Simulation summary

crystal  symmetry  system  functional  remark  result
the gas-phase dissociation MnMe(CO)3⁺ → Mn(CO)3⁺ + CH3  -  -  ωB97M-V//ωB97X-D3(BJ)  not checked against measurements; far from the other functionals; a ground state's spin is unsure  dissociation energy at 0 K 2.00 eV
copper dialuminide  I4/mcm  free-standing [110] nanowire (d = 0.8 nm), 30 atoms/cell, cell formula Al20Cu10  PBEsol on rescaled r²SCAN geometries  -  density of states at the Fermi level 0.511 states/(eV atom)
RuO3* dissociation to RuO2* + O* on N/Ru(0001) with 5.9 N atoms/nm²  -  simulation cell of 1.02 nm² in the surface plane  RPBE//rev-vdW-DF2  any barrier to entering the layer is left out  energy of the transition state relative to the gas-phase reactant -1.94 eV
an O vacancy with added 2 H near the interface of amorphous Al2O3 on amorphous In3GaZn2O8  -  0.4 Å into the amorphous Al2O3 from interface 1  HSE  one site in one model; a lower structure may be missing; the passivant doesn't stay bonded at the defect; not checked against measurements  passivation reaction energy (negative if exothermic) exchanging atoms with H2 molecules (Fermi level at mid-gap of amorphous In3GaZn2O8) -2.91 eV